Relaxed structures from a DFT study of N on C's site at the Si core of the 90° Shockley partial in SiC (F-43m)

They can include metastable forms and reference structures, such as a clean host or a free molecule. Learned potentials proposed many of the starting structures, and made any amorphous part.

The defect in the dipole's cell (C287NSi288, charge -1), relaxed in r2SCAN:
576
Lattice="15.0888 -15.1411 0.0158 16.9147 15.1411 -0.0209 0 0 12.3218" pbc="T T T"
Si 17.458 -12.283 0.012
C 12.053 -10.415 0.01
Si 13.834 -9.775 0.01
C 8.441 -7.882 0.017
C 13.82 -7.882 0.007
Si 15.605 -7.25 0.006
C 15.642 -5.364 0.005
C 20.925 -5.38 0.006
Si 22.696 -4.785 0.022
Si 6.602 -4.698 0.011
Si 17.427 -4.73 0.003
C 22.751 -2.901 0.024
C 27.845 -2.918 0.007
C 6.526 -2.803 0.006
C 17.534 -2.843 0.001
Si 2.875 -2.197 0.011
Si 14.034 -2.202 0.002
C 2.617 -0.308 0.032
C 14.297 -0.314 0.002
Si 0.811 0.323 0.004
Si 6.052 0.359 0.018
C 16.278 2.213 -0.002
C 27.266 2.158 0.005
N 11.079 2.348 -0.002
Si 18.081 2.843 -0.006
Si 29.042 2.831 -0.006
Si 12.845 2.904 0.002
C 18.155 4.737 0
C 23.549 4.683 0.029
C 12.854 4.751 0.006
Si 25.349 5.332 0.005
Si 14.635 5.371 0.002
Si 19.951 5.356 0.004
C 9.342 7.239 -0.003
C 14.633 7.25 0.005
C 19.968 7.256 0.002
Si 11.107 7.851 0.019
Si 16.403 7.886 0
Si 21.757 7.888 0.007
C 11.082 9.712 0.047
C 16.363 9.774 -0.004
C 21.732 9.792 -0.004
Si 12.828 10.355 0.005
Si 18.129 10.408 -0.007
C 18.031 12.299 -0.015
Si 14.47 12.908 -0.018
Si 10.904 0.48 0.14
Si 23.539 2.758 0.065
Si 24.52 -2.323 0.171
C 25.056 -0.5 0.606
Si 8.814 0.505 1.166
C 26.591 -0.494 1.316
C 9.407 -2.736 1.449
C 13.052 -12.935 1.547
C 14.737 -10.405 1.549
C 20.032 -10.367 1.531
Si 16.504 -9.768 1.548
C 11.128 -7.887 1.547
C 16.489 -7.884 1.546
C 21.776 -7.882 1.538
Si 12.926 -7.25 1.549
Si 23.545 -7.293 1.55
Si 18.258 -7.246 1.544
C 12.963 -5.351 1.547
C 18.289 -5.368 1.544
C 7.549 -5.299 1.547
Si 9.367 -4.666 1.511
Si 14.769 -4.727 1.544
Si 20.061 -4.749 1.546
C 20.147 -2.868 1.539
C 14.877 -2.838 1.547
Si 11.332 -2.153 1.518
Si 16.693 -2.202 1.541
C 22.171 -0.381 1.49
C 16.937 -0.316 1.525
Si 18.759 0.314 1.496
Si 30.173 0.313 1.511
C 3.263 2.229 1.534
C 13.629 2.218 1.534
C 18.96 2.203 1.528
C 8.465 2.324 1.454
Si 20.792 2.806 1.533
Si 4.983 2.906 1.517
Si 10.197 2.947 1.544
Si 15.428 2.851 1.535
C 15.495 4.738 1.542
C 20.847 4.712 1.542
C 26.243 4.666 1.539
C 10.232 4.779 1.525
Si 6.695 5.405 1.508
Si 11.998 5.383 1.549
Si 17.279 5.369 1.541
C 17.292 7.261 1.54
C 22.667 7.253 1.549
Si 13.752 7.873 1.548
Si 19.073 7.891 1.54
C 13.715 9.748 1.548
C 19.042 9.789 1.536
Si 15.464 10.395 1.536
Si 20.822 10.43 1.535
C 15.371 12.281 1.524
Si 17.11 12.931 1.524
C 16.888 14.822 1.519
Si 14.813 -12.293 1.55
Si 11.128 -9.802 1.551
Si 7.544 -7.232 1.558
C 23.542 -5.447 1.559
Si 25.291 -4.838 1.625
C 3.825 -2.812 1.556
Si 21.919 -2.27 1.553
Si 26.964 -2.33 1.554
Si 5.611 -2.147 1.568
C 5.339 -0.257 1.613
C 11.761 -0.278 1.581
Si 3.481 0.343 1.564
Si 13.514 0.322 1.56
Si 26.265 2.729 1.553
Si 22.653 5.33 1.567
C 11.991 7.241 1.556
C 25.262 -2.996 1.715
C 24.381 2.108 1.656
Si 23.916 0.233 1.869
C 9.102 -0.275 2.886
Si 8.6 -2.112 3.021
C 29.279 -0.336 3.011
Si 21.336 0.271 3.019
Si 27.4 0.265 2.963
C 11.022 2.239 3.045
Si 7.583 2.951 3.018
C 7.584 4.801 3.04
C 15.716 -12.925 3.089
Si 17.465 -12.284 3.093
C 12.049 -10.422 3.089
C 17.396 -10.401 3.088
Si 13.832 -9.779 3.088
Si 19.149 -9.757 3.082
C 8.441 -7.884 3.096
C 13.821 -7.886 3.087
C 19.13 -7.887 3.083
Si 15.604 -7.253 3.086
Si 20.893 -7.271 3.081
Si 10.236 -7.23 3.084
C 15.642 -5.365 3.085
C 20.902 -5.415 3.085
C 10.256 -5.304 3.071
Si 22.666 -4.844 3.092
Si 12.077 -4.702 3.085
Si 17.427 -4.73 3.083
Si 6.654 -4.64 3.094
C 22.674 -3.019 3.089
C 27.848 -2.904 3.102
C 12.159 -2.797 3.092
C 17.533 -2.847 3.08
C 6.646 -2.67 3.091
Si 2.868 -2.198 3.089
Si 14.027 -2.19 3.089
Si 19.32 -2.22 3.077
C 2.625 -0.306 3.088
C 14.301 -0.31 3.11
C 19.544 -0.332 3.056
Si 0.823 0.324 3.071
Si 10.876 0.347 3.093
Si 16.106 0.32 3.084
C 16.279 2.213 3.074
C 21.657 2.159 3.096
C 27.242 2.163 3.065
C 5.831 2.35 3.065
Si 18.086 2.843 3.071
Si 29.03 2.821 3.061
Si 12.799 2.857 3.081
C 12.852 4.736 3.084
C 18.16 4.737 3.077
C 23.546 4.683 3.128
Si 25.349 5.329 3.086
Si 9.346 5.393 3.074
Si 14.627 5.366 3.084
Si 19.957 5.358 3.082
C 9.343 7.245 3.078
C 14.632 7.246 3.085
C 19.977 7.266 3.08
Si 11.111 7.847 3.103
Si 16.4 7.883 3.081
Si 21.771 7.904 3.085
C 11.091 9.698 3.129
C 16.361 9.772 3.076
C 21.763 9.83 3.075
Si 12.828 10.357 3.094
Si 18.126 10.407 3.074
C 18.027 12.297 3.064
Si 14.465 12.917 3.056
Si 6.017 0.497 3.215
Si 23.528 2.759 3.185
Si 24.354 -2.347 3.268
C 23.845 -0.515 3.731
Si 8.113 0.506 4.248
C 22.304 -0.501 4.404
C 26.734 -0.381 4.548
C 8.443 2.318 4.548
C 13.038 -12.938 4.623
Si 14.808 -12.298 4.629
C 14.734 -10.409 4.629
C 20.033 -10.364 4.63
Si 11.147 -9.779 4.63
Si 16.502 -9.771 4.628
C 11.137 -7.874 4.624
C 16.486 -7.886 4.627
C 21.779 -7.881 4.621
Si 18.255 -7.25 4.624
Si 23.548 -7.285 4.637
Si 7.543 -7.232 4.637
Si 12.931 -7.244 4.624
C 18.284 -5.374 4.625
C 23.545 -5.432 4.643
C 7.549 -5.301 4.633
C 12.967 -5.349 4.621
Si 20.056 -4.763 4.623
Si 9.364 -4.665 4.621
Si 14.771 -4.726 4.625
C 20.132 -2.891 4.621
C 3.809 -2.83 4.623
C 14.882 -2.841 4.624
C 9.401 -2.735 4.618
Si 21.901 -2.327 4.612
Si 26.958 -2.272 4.632
Si 16.694 -2.201 4.619
Si 5.578 -2.147 4.629
C 16.939 -0.316 4.621
Si 3.421 0.335 4.646
Si 13.443 0.339 4.644
Si 18.739 0.317 4.604
Si 30.153 0.31 4.571
C 3.258 2.23 4.622
C 13.639 2.223 4.62
C 18.947 2.208 4.615
Si 15.428 2.848 4.618
Si 20.772 2.821 4.62
Si 26.335 2.808 4.637
Si 4.983 2.91 4.62
Si 10.198 2.901 4.598
C 15.497 4.737 4.621
C 20.84 4.723 4.627
C 26.277 4.711 4.622
C 10.221 4.765 4.607
Si 22.646 5.341 4.648
Si 6.7 5.402 4.595
Si 11.991 5.371 4.628
Si 17.279 5.366 4.618
C 11.99 7.235 4.638
C 17.292 7.258 4.62
C 22.664 7.26 4.63
Si 13.752 7.867 4.627
Si 19.072 7.887 4.62
C 13.718 9.742 4.627
C 19.038 9.782 4.613
Si 15.464 10.397 4.616
Si 20.817 10.421 4.614
C 15.37 12.287 4.602
Si 17.111 12.932 4.602
C 16.89 14.825 4.585
Si 25.3 -4.827 4.684
C 25.277 -2.976 4.74
Si 11.295 -2.153 4.653
C 5.166 -0.282 4.682
C 11.578 -0.266 4.692
C 24.554 2.141 4.742
Si 24.986 0.26 4.953
C 7.828 -0.283 5.958
Si 21.508 0.261 6.049
Si 8.325 -2.14 6.094
C 19.633 -0.336 6.102
C 29.361 -0.339 6.126
Si 27.566 0.264 6.081
C 21.686 2.16 6.138
C 5.878 2.256 6.145
Si 7.592 2.932 6.104
C 7.583 4.787 6.129
Si 9.348 5.387 6.148
C 18.032 12.3 6.146
Si 14.47 12.908 6.143
C 15.711 -12.926 6.171
Si 17.461 -12.283 6.173
C 12.053 -10.414 6.171
C 17.396 -10.397 6.169
Si 13.834 -9.774 6.171
Si 19.148 -9.741 6.164
C 8.441 -7.882 6.178
C 13.82 -7.88 6.168
C 19.137 -7.87 6.164
Si 20.905 -7.253 6.162
Si 10.238 -7.24 6.164
Si 15.604 -7.25 6.167
C 15.641 -5.363 6.166
C 20.926 -5.381 6.167
C 10.27 -5.328 6.151
Si 22.698 -4.787 6.183
Si 6.602 -4.697 6.172
Si 12.089 -4.711 6.163
Si 17.426 -4.73 6.164
C 22.752 -2.902 6.185
C 27.845 -2.917 6.168
C 6.527 -2.803 6.167
C 12.193 -2.822 6.161
C 17.533 -2.842 6.162
Si 2.876 -2.196 6.172
Si 14.031 -2.198 6.163
Si 19.331 -2.216 6.152
C 2.618 -0.307 6.193
C 14.294 -0.312 6.163
Si 0.811 0.323 6.165
Si 16.095 0.326 6.151
Si 6.054 0.36 6.177
C 16.279 2.214 6.159
C 27.266 2.158 6.166
C 11.076 2.341 6.153
Si 18.08 2.844 6.155
Si 23.538 2.758 6.226
Si 29.042 2.832 6.155
Si 12.831 2.897 6.161
C 18.156 4.737 6.161
C 23.548 4.684 6.189
C 12.87 4.763 6.166
Si 25.349 5.333 6.166
Si 14.635 5.376 6.163
Si 19.951 5.356 6.165
C 9.343 7.239 6.158
C 14.639 7.256 6.166
C 19.968 7.256 6.163
Si 11.107 7.851 6.18
Si 16.404 7.888 6.16
Si 21.758 7.888 6.168
C 11.082 9.713 6.208
C 16.365 9.776 6.157
C 21.732 9.792 6.157
Si 12.828 10.355 6.166
Si 18.13 10.409 6.153
Si 24.52 -2.324 6.332
Si 10.918 0.49 6.299
C 25.056 -0.5 6.767
Si 8.822 0.496 7.324
C 26.591 -0.494 7.477
C 9.408 -2.735 7.61
C 8.455 2.313 7.629
C 13.052 -12.935 7.708
Si 14.814 -12.293 7.711
C 14.737 -10.405 7.71
C 20.034 -10.368 7.693
Si 11.128 -9.802 7.712
Si 16.504 -9.768 7.709
C 11.128 -7.886 7.708
C 16.489 -7.884 7.707
C 21.778 -7.884 7.7
Si 23.547 -7.296 7.712
Si 7.544 -7.232 7.719
Si 12.926 -7.249 7.711
Si 18.258 -7.246 7.704
C 18.289 -5.367 7.704
C 23.543 -5.449 7.721
C 7.549 -5.298 7.708
C 12.962 -5.348 7.71
Si 9.367 -4.664 7.671
Si 14.768 -4.726 7.706
Si 20.062 -4.749 7.707
C 20.146 -2.868 7.7
C 3.826 -2.812 7.716
C 14.875 -2.836 7.709
Si 21.919 -2.27 7.714
Si 26.964 -2.33 7.715
Si 11.336 -2.151 7.685
Si 16.691 -2.201 7.702
Si 5.613 -2.146 7.729
C 22.171 -0.381 7.65
C 16.935 -0.315 7.687
Si 3.483 0.344 7.725
Si 13.508 0.328 7.722
Si 18.758 0.314 7.657
Si 30.173 0.313 7.672
C 3.266 2.229 7.696
C 13.65 2.222 7.703
C 18.958 2.203 7.69
Si 26.265 2.729 7.713
Si 20.791 2.806 7.695
Si 4.988 2.905 7.679
Si 10.204 2.946 7.684
Si 15.43 2.851 7.7
C 15.499 4.739 7.703
C 20.847 4.712 7.704
C 26.243 4.667 7.7
C 10.225 4.793 7.7
Si 22.653 5.33 7.729
Si 6.699 5.401 7.669
Si 11.996 5.381 7.703
Si 17.279 5.369 7.702
C 11.992 7.243 7.717
C 17.293 7.262 7.701
C 22.667 7.253 7.71
Si 13.752 7.873 7.707
Si 19.074 7.892 7.701
C 13.715 9.75 7.709
C 19.042 9.789 7.697
Si 15.465 10.395 7.697
Si 20.823 10.43 7.696
C 15.371 12.281 7.685
Si 17.11 12.931 7.684
C 16.888 14.822 7.68
Si 25.291 -4.838 7.786
C 5.341 -0.256 7.775
C 11.762 -0.295 7.752
C 24.381 2.108 7.817
C 25.263 -2.996 7.876
Si 23.916 0.233 8.029
C 9.1 -0.28 9.055
Si 27.4 0.265 9.124
C 12.049 -10.422 9.25
C 17.396 -10.401 9.248
Si 13.832 -9.779 9.249
Si 19.149 -9.757 9.242
C 13.821 -7.886 9.247
C 19.13 -7.887 9.244
Si 15.604 -7.253 9.246
Si 20.893 -7.271 9.241
Si 10.236 -7.229 9.245
C 15.642 -5.365 9.245
C 20.902 -5.416 9.246
C 10.256 -5.303 9.233
Si 12.077 -4.701 9.25
Si 17.427 -4.73 9.244
C 22.674 -3.019 9.25
C 17.533 -2.847 9.24
Si 2.869 -2.198 9.25
Si 19.32 -2.22 9.238
Si 8.601 -2.113 9.182
C 2.626 -0.306 9.249
C 19.544 -0.332 9.217
C 29.279 -0.336 9.172
Si 0.823 0.324 9.232
Si 10.873 0.347 9.247
Si 16.106 0.32 9.248
Si 21.336 0.271 9.179
C 11.023 2.239 9.234
C 16.279 2.213 9.242
C 27.242 2.163 9.226
C 5.833 2.35 9.234
Si 18.085 2.843 9.236
Si 29.03 2.821 9.221
Si 7.588 2.943 9.176
Si 12.798 2.857 9.232
C 12.851 4.737 9.244
C 18.16 4.737 9.239
C 7.585 4.796 9.207
Si 25.349 5.329 9.247
Si 9.346 5.393 9.233
Si 14.627 5.366 9.241
Si 19.957 5.358 9.243
C 9.343 7.245 9.248
C 14.632 7.246 9.245
C 19.977 7.266 9.241
Si 16.4 7.883 9.241
Si 21.771 7.904 9.246
C 16.361 9.772 9.237
C 21.763 9.829 9.236
Si 18.126 10.407 9.234
C 18.027 12.297 9.225
Si 14.465 12.917 9.217
C 15.716 -12.925 9.25
Si 17.465 -12.284 9.254
C 8.441 -7.884 9.257
Si 22.666 -4.844 9.253
Si 6.654 -4.64 9.255
C 27.848 -2.904 9.263
C 12.159 -2.795 9.262
C 6.646 -2.671 9.253
Si 14.026 -2.189 9.252
C 14.301 -0.309 9.274
C 21.657 2.159 9.257
Si 23.528 2.759 9.346
C 23.546 4.683 9.289
Si 11.111 7.847 9.262
C 11.091 9.698 9.29
Si 12.828 10.357 9.255
Si 24.354 -2.347 9.429
Si 6.018 0.498 9.378
C 23.845 -0.515 9.892
Si 8.112 0.497 10.411
C 22.304 -0.501 10.564
C 26.734 -0.381 10.709
Si 30.152 0.31 10.731
C 8.459 2.31 10.728
Si 10.193 2.907 10.738
C 16.89 14.825 10.745
C 13.038 -12.938 10.783
Si 14.807 -12.298 10.789
C 14.733 -10.409 10.79
C 20.031 -10.363 10.792
Si 11.147 -9.779 10.791
Si 16.502 -9.771 10.788
C 11.137 -7.874 10.785
C 16.486 -7.887 10.787
C 21.778 -7.88 10.782
Si 18.254 -7.25 10.784
Si 23.546 -7.283 10.799
Si 7.543 -7.233 10.799
Si 12.931 -7.246 10.785
C 12.968 -5.351 10.783
C 18.284 -5.374 10.785
C 23.544 -5.43 10.806
C 7.549 -5.302 10.794
Si 20.055 -4.762 10.783
Si 25.3 -4.827 10.845
Si 9.364 -4.667 10.783
Si 14.772 -4.728 10.787
C 20.132 -2.891 10.781
C 3.808 -2.831 10.784
C 14.884 -2.842 10.785
C 9.4 -2.735 10.782
Si 21.901 -2.326 10.772
Si 26.958 -2.272 10.793
Si 11.291 -2.15 10.821
Si 16.695 -2.202 10.78
Si 5.577 -2.149 10.789
C 5.168 -0.283 10.844
C 16.941 -0.318 10.782
Si 3.421 0.335 10.808
Si 13.449 0.336 10.805
Si 18.74 0.317 10.765
C 3.257 2.229 10.784
C 13.616 2.222 10.791
C 18.948 2.208 10.778
Si 15.425 2.849 10.784
Si 20.773 2.821 10.781
Si 26.335 2.808 10.798
Si 4.98 2.911 10.782
C 15.493 4.736 10.782
C 20.84 4.723 10.788
C 26.277 4.711 10.783
C 10.227 4.752 10.783
Si 22.646 5.341 10.81
Si 6.697 5.403 10.754
Si 11.993 5.372 10.782
Si 17.279 5.366 10.779
C 11.989 7.233 10.799
C 17.29 7.257 10.781
C 22.664 7.26 10.791
Si 13.751 7.866 10.786
Si 19.072 7.886 10.781
C 13.717 9.74 10.789
C 19.038 9.782 10.774
Si 15.464 10.396 10.776
Si 20.817 10.421 10.775
C 15.37 12.286 10.763
Si 17.11 12.932 10.763
C 25.277 -2.976 10.901
C 11.575 -0.24 10.864
C 24.555 2.141 10.902
Si 24.986 0.26 11.114
C 7.832 -0.283 12.127
Si 21.509 0.261 12.21
Si 27.565 0.264 12.242
C 15.71 -12.926 12.332
C 17.395 -10.397 12.33
Si 19.146 -9.739 12.324
C 19.136 -7.869 12.325
Si 20.903 -7.251 12.323
Si 10.238 -7.241 12.325
C 10.27 -5.329 12.312
Si 12.09 -4.713 12.323
C 12.194 -2.821 12.321
Si 19.331 -2.217 12.313
Si 8.323 -2.144 12.257
C 19.635 -0.337 12.263
C 29.361 -0.339 12.287
Si 16.099 0.323 12.312
C 21.688 2.16 12.298
C 5.878 2.256 12.306
Si 7.585 2.939 12.263
C 7.58 4.791 12.289
Si 9.342 5.39 12.309
